Simulation summary

| Formula | Case | Functional | Remark | Result |
|---|---|---|---|---|
| N at the coincidence boundary between Mo (110) and Ru (0001) | one solute atom per 1.05 nm², with Ru strained 3% and 0.9% to fit a 15:16 surface-cell match at 24.7° rotation | DFT-PBEsol | not checked against measurements; an idealized interface, with no sites tried inside the Ru | solute trapping energy at the most stable trap site relative to an interstitial site in bulk Mo, negative if trapped -0.83 eV |
| SiCl(CH3)2* dissociation into SiClCH3* and CH3* on W(110) | - | rev-vdW-DF2 | further bonds break past the saddle | C–Si distance in the transition state, breaking bond 2.31 Å; ν<sub>imag</sub> of the transition state (magnitude, slab frozen) 273 cm-1; q<sub>Bader</sub>(ads) at the TS -0.54 e; ZPE difference between transition state and initial state -0.04 eV |
| the aqueous cleavage of the Si-Si bond of SiH2(SiH3)-SiH3 (a cluster model of silicon) by HF with H3O⁺ | 3 further explicit waters, etchant at 1 mol/L, its parts already together, direct path with no adduct | PBE0-D3(BJ)/SMD//B3LYP-D4 | this method missed its lab check | Gibbs free energy barrier at 25 °C (largest rise from the reactants or any preceding minimum) 140.4 kJ mol⁻¹; log10 of the per-bond transition state theory rate in s⁻¹ at 25 °C with 1 M preformed etchant complex -11.8 |
| gaseous SeH(iPr) | name: hydrido(isopropyl)selenium | r2SCAN-D4//ωB97X-D3(BJ) | not checked against measurements; not a one-electron transition, so may not be a spectrum's first strong band; the ion is at best metastable | E(neutral) − E(anion) at the optimised anion geometry (weakly bound fragments) 2.15 eV |